Calculated properties

Mg-substituted Pbca ZrO2 (antipolar orthorhombic), Mg/(all cations) = 3.12%, compensating O vacancy site fraction = 1.56%, clamped to the polar phase's (001) plane at +2% biaxial strain, in its own lowest orientation, one quasi-random Zr31MgO63 cell by r2SCAN+rVV10 → mean atomic charge of Mg from Bader analysis 1.77 e, mean atomic charge of Zr from Bader analysis 2.69 e, mean atomic charge of O from Bader analysis -1.35 e
the aqueous cleavage of the In-Sb bond of In(OH)2(H2O)-SbH2 (a cluster model of InSb) by HBr, 3 further explicit waters, etchant at 1 mol/L, its parts already together, direct path with no adduct by PBE0-D3(BJ)/SMD//B3LYP-D4 (remark: this method missed its lab check; the change with temperature is unreliable; a lower path may exist; the metal has fewer neighbors than in many solids, so may react far more easily than its film; the metal may hold too few waters; ωB97M-V's barriers on metals are below measured ones) → log10 of the reaction rate per bond in 1/s from the Eyring equation at 80 °C with the preassociated etchant complex at 1 M -8.6
Co on W's site beside an adatom of H in free-standing monolayer 2H-WS2 by rev-vdW-DF2 → lowest-energy charge state for a mid-gap Fermi level 0.00 e
CuAl2 (I4/mcm), interstitial N atom, most stable site, N next to 4 Al by r2SCAN → shortest nitrogen-aluminum distance 1.89 angstrom, distance from N to the nearest ideal Al lattice site 1.81 angstrom
bare Mo(110), H2 adsorbed on a full inhibitor layer of diethyl sulfide (bound by Et2S → C2H5S* + C2H5*; 2.6 per nm²), 1.54 nm² cell by r2SCAN+rVV10 (remark: the reference surface relaxed to a lower form) → minimum adsorbate–surface H–H distance 2.63 angstrom, net molecular charge in the adsorbed state (Bader partitioning) 0.00 e
Cu2O(100) surface bearing 5.6 bridging OH groups per nm², representing the native oxide of copper, reaction OH* + BuSH → SBu* + H2O (BuSH = butanethiol), 1.43 nm² cell by r2SCAN+rVV10 (remark: not checked against measurements) → net reaction energy with reactants and products at infinite separation -1.26 eV
IrSi(011) (axes b < a < c), Si-terminated, with an atomic O adlayer, 1.57 nm² cell by r2SCAN+rVV10//rev-vdW-DF2 (remark: not checked against measurements) → E_f per adsorbate at 0.6 nm⁻² (average, referenced to O2(g)) -2.34 eV
gas-phase dissociation GeMe(CF3) → Ge(CF3) + CH3 by ωB97M-V//ωB97X-D3(BJ) (remark: not checked against measurements) → bond dissociation energy D_0 2.84 eV
wurtzite AlN containing 41.7 at.% scandium relative to total cations, (0001) film at +3% biaxial strain, one quasi-random Al28Sc20N48 cell by PBEsol (remark: the same calculation in r2SCAN+rVV10 missed its lab check; functionals disagree widely) → kt² 79.8 %
gas-phase dissociative electron attachment e⁻ + SiH3(iPr) → SiH2(iPr)⁻ + H by B2GP-PLYP-D3(BJ)//ωB97X-D3(BJ) (remark: not checked against measurements) → thermodynamic energy threshold E_thr at 0 K 2.71 eV
freestanding corundum-type Al2O3 (α phase, R-3c) nanosheet with (0001) faces and a thickness of 8 cation layers, indexed on a 4.8 × 4.8 × 13.0 Å cell, in-plane lattice relaxed, with areas as cut, bare by r2SCAN+rVV10 (remark: not checked against measurements; the k-mesh can miss a band edge) → VBM depth below the mean vacuum level of the two faces 6.82 eV, mean electron affinity of the two faces 1.28 eV, computed energy gap (counting any surface states) 5.55 eV
zinc-blende Si0.5Ge0.5 (F-43m), interstitial Br diffusion, an ordered alloy, path: the lowest for long-range travel, charge -1 by HSE06 (remark: not checked against measurements) → diffusion energy barrier 1.44 eV
diamond cubic Si, substitutional S atom paired with an interstitial H atom, net spin 0 μB at charge +1 and 1 μB at charge 0 by HSE06 (remark: depends on the cell's size; such energies were too low in their lab check) → vertical optical ionization energy, electron to the conduction band, initial charge state 0 0.07 eV, photon energy of vertical emission on hole capture at charge 0, if radiative 1.07 eV, vertical photoionization energy for hole emission from charge state +1 1.13 eV
amorphous In-Ga-Zn oxide (In:Ga:Zn = 3:1:1), In atom (bonded to 5 O at 2.06 to 2.20 Å), defect-free, quenched sample 3 by LAK on r2SCAN geometries (remark: such values missed their lab check, which had only other elements; a learned potential made the glass) → ¹¹⁵In quadrupolar coupling constant C_Q -197 MHz
the gas-phase dissociation RuF(OH)⁻ → Ru(OH)⁻ + F by ωB97M-V//ωB97X-D3(BJ) (remark: not checked against measurements; a ground state's spin is unsure) → E_diss at 0 K 5.98 eV
Li2Pd (P6/mmm), r2SCAN structure by PBEsol + Boltzmann transport with a constant mean free path (remark: not checked against measurements; the lattice has imaginary phonons at 295 K in one or more functionals) → Δρ⊥/ρ0 (orbital, averaged over three axes, Bλ = 100 T·nm) 0.35 %, Δρ⊥/ρ0 (orbital, averaged over three axes, Bλ = 1000 T·nm) 17 %, orbital Δρ∥/ρ0 averaged over three axes at Bℓ = 100 T·nm 0.15 %, orbital Δρ∥/ρ0 averaged over three axes at Bℓ = 1000 T·nm 6.9 %